* Zr5TaAsN5 (Cm, no. 8), near configuration: r2SCAN+SOC (remark: doubtful: it includes the strain energy of another functional's geometry) pair interaction energy (negative = attractive) -1.268 eV
* Hg3Zn12S3As2Se10 (Cm, no. 8), dopants far apart: PBEsol+D3(BJ) (remark: doubtful: it includes the strain energy of another functional's geometry) pair interaction energy (negative = attractive) -0.276 eV
* Co2S25 (P1), far pair: HSE06 (remark: doubtful: it includes the strain energy of another functional's geometry) pair interaction energy (negative = attractive) -1.102 eV
* Ba4BO7 (P1, no. 1), middle one of the dopant pairs: mBEEF (remark: doubtful: it includes the strain energy of another functional's geometry) pair interaction energy (negative = attractive) -0.885 eV